{"compound": "LiCo7O8", "space_group": "R-3m", "method": "GGA-PBE", "remark": "doubtful", "density of states within about 0.4 eV of the Fermi level [states/eV per atom]": 1.207, "spin polarisation near the Fermi level [%]": -8.84}
{"compound": "C2GeSn3", "space_group": "P6_3mc", "system": "+3% biaxial (11-20) strain at constant perpendicular cell length", "method": "GGA-PBEsol", "density of states within about 0.4 eV of the Fermi level [states/eV per atom]": 0.228, "mean in-plane stress, positive in tension [GPa]": 5.210}
{"compound": "Co2NiRuSi8", "space_group": "R3m", "system": "-3% [1-100] uniaxial strain", "method": "LDA", "density of states within about 0.4 eV of the Fermi level [states/eV per atom]": 0.323}
{"compound": "Ag2CsF6Rb", "space_group": "P4/mmm", "system": "ordering with P4/mmm symmetry, 33% of pairs unlike", "method": "WC", "remark": "doubtful: the cells may differ in a second way, such as a distortion that only some of them made, so their differences needn't come from the stated change", "density of states within about 0.4 eV of the Fermi level [states/eV per atom]": 0.276}
{"compound": "CuO6SbZn3", "space_group": "R-3c", "method": "r²SCAN", "remark": "doubtful", "density of states within about 0.4 eV of the Fermi level [states/eV per atom]": 0.059}
{"compound": "HfVTi2O8", "space_group": "Cmm2", "system": "+1% biaxial strain in the (100) plane", "method": "optB86b-vdW", "remark": "doubtful: the average over energy may be far from the value at the Fermi level itself, and can even change the other way", "density of states within about 0.4 eV of the Fermi level [states/eV per atom]": 0.278}
{"compound": "Al7Cu3Ni4", "space_group": "P3m1", "method": "GGA-PBEsol", "density of states within about 0.4 eV of the Fermi level [states/eV per atom]": 0.685, "spin polarisation near the Fermi level [%]": -26.69, "largest spin moment on one atom [μB]": 0.622}
{"compound": "Co7PtSi4", "space_group": "Pmm2", "method": "WC", "density of states within about 0.4 eV of the Fermi level [states/eV per atom]": 0.945, "spin polarisation near the Fermi level [%]": -7.05, "largest spin moment on one atom [μB]": 0.286}
{"compound": "CuAu-I-type IrMn", "method": "GGA-PBE", "density of states within about 0.4 eV of the Fermi level [states/eV per atom]": 1.045, "largest spin moment on one atom [μB]": 2.371}
{"compound": "SeTeZn2", "space_group": "Pmmm", "method": "vdW-DF-cx", "remark": "doubtful", "density of states within about 0.4 eV of the Fermi level [states/eV per atom]": 0.340}
{"compound": "Hf2N3Ru", "space_group": "P-3m1", "method": "GGA-PBE", "density of states within about 0.4 eV of the Fermi level [states/eV per atom]": 0.217}
{"compound": "B5P6Sc", "space_group": "Amm2", "method": "LDA", "density of states within about 0.4 eV of the Fermi level [states/eV per atom]": 0.253}
{"compound": "Li3Ni3AgO8", "space_group": "R-3m", "system": "+3% biaxial strain in the (0001) plane", "method": "GGA-PBEsol", "remark": "doubtful: the average over energy may be far from the value at the Fermi level itself, and can even change the other way", "density of states within about 0.4 eV of the Fermi level [states/eV per atom]": 0.516}
{"compound": "AgInO", "space_group": "P-42m", "method": "rev-vdW-DF2", "density of states within about 0.4 eV of the Fermi level [states/eV per atom]": 0.214}
{"compound": "AlC4Nb6Si", "space_group": "P-6m2", "system": "shear strain of +4.5% between the [11-20] and [1-100] directions", "method": "GGA-PBEsol", "density of states within about 0.4 eV of the Fermi level [states/eV per atom]": 0.369, "energy relative to the unstrained cell [meV/atom]": 10.41, "shear stress [GPa]": 5.626}
{"compound": "As2HfOs2Ti", "space_group": "Amm2", "method": "GGA-PBEsol", "remark": "doubtful: the average over energy may be far from the value at the Fermi level itself, and can even change the other way", "density of states within about 0.4 eV of the Fermi level [states/eV per atom]": 0.560}
{"compound": "PdS2", "space_group": "Pa-3", "system": "at the lattice parameters of PdSe2", "method": "GGA-PBE", "density of states within about 0.4 eV of the Fermi level [states/eV per atom]": 0.627, "elastic constant C11 [GPa]": -13.62, "elastic constant C12 [GPa]": 57.99, "elastic constant C44 [GPa]": 26.47}
{"compound": "C5Mo2TaW2", "space_group": "P3m1", "method": "r²SCAN", "density of states within about 0.4 eV of the Fermi level [states/eV per atom]": 0.276}
{"compound": "Al3Nb2Ti3", "space_group": "P6_3/mcm", "method": "GGA-PBEsol", "density of states within about 0.4 eV of the Fermi level [states/eV per atom]": 0.877}
{"compound": "Pt4S3Se5", "space_group": "P3m1", "system": "shear strain of +4.5% between the [0001] and [1-100] directions", "method": "rev-vdW-DF2", "density of states within about 0.4 eV of the Fermi level [states/eV per atom]": 0.222, "energy relative to the unstrained cell [meV/atom]": 3.955, "shear stress [GPa]": 1.364}
{"compound": "C7GeSi8", "space_group": "Pm", "method": "r²SCAN", "density of states within about 0.4 eV of the Fermi level [states/eV per atom]": 0.072}
{"compound": "MoRu11", "space_group": "Pmm2", "method": "WC", "density of states within about 0.4 eV of the Fermi level [states/eV per atom]": 0.855}
{"compound": "α-MnTe", "space_group": "P63/mmc", "system": "no spin", "method": "GGA-PBE", "density of states within about 0.4 eV of the Fermi level [states/eV per atom]": 1.258}
{"compound": "Mn2Ni6Pd3Pt", "space_group": "Pmm2", "method": "LAK", "density of states within about 0.4 eV of the Fermi level [states/eV per atom]": 0.684, "spin polarisation near the Fermi level [%]": -63.67, "largest spin moment on one atom [μB]": 3.982}
{"compound": "FeNi2", "space_group": "Cmmm", "method": "GGA-PBE", "density of states within about 0.4 eV of the Fermi level [states/eV per atom]": 0.898, "spin polarisation near the Fermi level [%]": -59.40, "largest spin moment on one atom [μB]": 2.756, "energy relative to the I4/mmm order [meV/atom]": -17.89}
{"compound": "HfN2Nb", "space_group": "C2/m", "method": "r²SCAN", "density of states within about 0.4 eV of the Fermi level [states/eV per atom]": 0.317, "energy relative to the C2/m order [meV/atom]": 41.87}
{"compound": "Pt4S3Se3Te2", "space_group": "Pm", "system": "-0.8% [010] uniaxial strain", "method": "GGA-PBE", "density of states within about 0.4 eV of the Fermi level [states/eV per atom]": 0.231}
{"compound": "AlCo2Ta", "space_group": "P4/mmm", "system": "NM calculation", "method": "GGA-PBE", "density of states within about 0.4 eV of the Fermi level [states/eV per atom]": 0.937}
{"compound": "alpha-Ta5Si3", "space_group": "I4/mcm", "system": "+1.6% biaxial strain in the (001) plane", "method": "rSCAN", "density of states within about 0.4 eV of the Fermi level [states/eV per atom]": 0.357}
{"compound": "Hf3N6Ta2Zr", "space_group": "C2", "system": "[001] axis strained by +2.4%, remaining dimensions unchanged", "method": "GGA-PBE", "density of states within about 0.4 eV of the Fermi level [states/eV per atom]": 0.355, "energy relative to the unstrained cell [meV/atom]": 9.231, "uniaxial stress, positive in tension [GPa]": 10.53}
{"compound": "Co2NiPtSi8", "space_group": "R3m", "method": "GGA-PBE", "density of states within about 0.4 eV of the Fermi level [states/eV per atom]": 0.233}
{"compound": "HgMn", "space_group": "Pm-3m", "method": "LDA", "density of states within about 0.4 eV of the Fermi level [states/eV per atom]": 0.682, "largest spin moment on one atom [μB]": 3.339, "experiment": "ordered moment = 3.9 μB (for Mn, neutron diffraction)"}